Computed values

When the reaction O-H* + MoCl5 → O-MoCl4* + HCl at a full inhibitor layer of (dimethylamino)trimethylsilane (bound by SiMe3(NMe2) + H* → SiC3H9* + C2H7N; 3.1 per nm²), less one molecule per cell, on hydroxyl-covered (-111) face of monoclinic-phase HfO2 with 2.3 singly coordinated and 2.3 bridging OH species per nm² (10 Pa gas pressure, 1.31 nm² cell) is calculated with transition-state theory on HSE06-D3(BJ)//r2SCAN+rVV10 (remark: not checked against measurements; from a constrained structure, not a true saddle; the reference layer relaxed to a lower form; with estimated vibrations), the Arrhenius activation energy of the reaction from the adsorbed state at 400 °C is 0.60 eV, the log10 of the forward rate constant from the adsorbed state (s⁻¹) at 400 °C is 10.5 and the log10 of the reactive uptake coefficient at 400 °C is 0.0.
We ran ωB97M-V//r2SCAN+rVV10 on hydridodimethylaluminium adsorbed on a full inhibitor layer of (dimethylamino)trimethylsilane (bound by SiMe3(NMe2) + H* → SiC3H9* + C2H7N; 0.7 per nm²) on methyl-functionalized amorphous SiO2 (model of SiOCH) with 2.8 Si-CH3/nm² and 1.4 OH/nm² (A = 1.45 nm² per cell) (remark: not checked against measurements; one patch of a glass that a learned potential made; the slab may have a lower form) and found that its energy of molecular adsorption, with negative values meaning bound is -0.91 eV.